rev-vdW-DF2 run on the reaction Ir(acac)(CO)2* → Ir(CO)2* + acac* on Ir(111) precovered with 6.2 CH3 per nm², 1.61 nm² cell, acac: acetylacetonate (remark: this method missed its lab check on clean surfaces' barriers; DFT didn't follow the whole path) finished: activation barrier from the adsorbed reactant = 1.94 eV, energy of the transition state relative to the gas-phase reactant = 0.24 eV, energy of the transition state less that on the clean surface, both relative to the gas = 2.06 eV
B2GP-PLYP-D3(BJ)//ωB97X-D3(BJ) run on gas-phase dissociation BMe3(PMe3) → BMe3 + PMe3 (remark: not checked against measurements) finished: bond dissociation energy at 0 K = 0.72 eV
r²SCAN run on hexagonal TaN (tantalum nitride) [P-62m], ε-phase structure, in tension along [2-1-10], other stresses relaxed finished: transverse strain (perpendicular to the load and to [0001], at 15% tensile strain) = -4.2 %, transverse strain (perpendicular to the load and to [0001], at 17.5% tensile strain) = -4.7 %, transverse strain (perpendicular to the load and to [0001], at 19% tensile strain) = -5.0 %, transverse strain (perpendicular to the load and to [0001], at 19.6% tensile strain) = -5.1 %, transverse strain (perpendicular to the load and to [0001], at 20% tensile strain) = -5.1 %, transverse strain (perpendicular to the load and to [0001], at 20.6% tensile strain) = -5.3 %
HSE06 on r2SCAN geometries run on amorphous InGaZnO_x (In/Ga/Zn molar ratio 3/1/2), O atom (bonded to 2 In and 1 Zn; to 3 In and 1 Zn without the defect; 2.63 Å from the defect) at an O vacancy with one H 4.0 Å away (charge -1; as H on metal; the missing O was bonded to 2 In and 2 Zn; the metals nearest to the vacant site are In at 1.3 Å, In at 1.7 Å, In at 2.8 Å, Zn at 3.8 Å and Ga at 3.8 Å) (remark: such values missed their lab check; a learned potential made the glass; metals trap two of the electrons, and in HSE06 such forms are almost never as stable as charge +1) finished: quadrupole coupling C_Q of ¹⁷O = 5.48 MHz
harmonic transition-state theory on r2SCAN+rVV10//rev-vdW-DF2 run on reaction Ni(CH2CHCH2)(Cp)* → Ni(cyclo[CCHCHCHCH])(CH2CHCH2)* + H* on Al/Ni-terminated NiAl(110) precovered with 5.3 CH3 per nm², 0.94 nm² cell (remark: the same calculation in rev-vdW-DF2 missed its lab check on clean surfaces' barriers; may be too fast, as any rise to the separated fragments isn't counted) finished: log10 of the forward rate constant in s⁻¹ (200 °C) = 3.9, log10 of the forward rate constant in s⁻¹ (300 °C) = 5.4, log10 of the forward rate constant in s⁻¹ (400 °C) = 6.5, log10 of the reaction probability per collision from the gas (300 °C, if the layer doesn't block it) = -5.6
RPBE//rev-vdW-DF2 run on the reaction AlH3(N(CH3)3)* → AlH2(N(CH3)3)* + H* on Al-terminated γ-TiAl(110) precovered with 17.5 Al per nm², 1.37 nm² cell finished: activation barrier from the adsorbed reactant = 0.32 eV, energy of the transition state relative to the gas-phase reactant = -0.20 eV, energy of the transition state less that on the clean surface, both relative to the gas = 0.53 eV
PBEsol + harmonic transition-state theory on rescaled r2SCAN geometries and vibrations run on tetragonal WSi2 (tungsten disilicide) [I4/mmm], S interstitial migration, in the slowest direction, along [001] (remark: not checked against measurements; most of the impurity would be trapped at vacancies, so a measured diffusivity would be lower) finished: log10 of the diffusivity in m²/s (100 °C) = -31.4, log10 of the diffusivity in m²/s (400 °C) = -19.7, log10 of the diffusivity in m²/s (800 °C) = -14.3, activation energy of diffusion (Arrhenius slope at 400 °C) = 1.95 eV, log10 of the diffusion prefactor D0 in m²/s (400 °C) = -5.1
ωB97M-V/SMD//B3LYP-D4 with 12 explicit outer waters and a learned potential's vibrations run on aqueous conversion of [Sn(HSO4)(SO4)(OH)(H2O)3] (octahedral, singlet, ligand bound by 2 sulfuryl O, protonated at sulfuryl O) to [Sn(SO4)2(H2O)4] (octahedral, singlet, ligand bound by 2 sulfuryl O), balanced by liquid water; ligand, in any protonation state: sulfate (remark: not checked against measurements; unsure by about 10 kJ/mol) finished: standard Gibbs energy change at 25 °C = 30.0 kJ/mol